[r2SCAN+rVV10] triclinic MoO₁₂Se₃Y₂(0 0 1) surface [P1̄]: surface energy γ = 0.5 J/m²
[r2SCAN+rVV10] YPd5Al2 [I4/mmm], (114) surface: surface energy γ = 1.8 J/m²
[r2SCAN+rVV10] cubic La₃OZr(1 1 0) surface [Pm3̄m] (remark: perhaps lowered by a distortion): surface energy γ = 1.2 J/m²
[DFT (r2SCAN)] rhombohedral aluminium arsenite(0001) surface [R3̄]: surface energy γ = 0.0 J/m²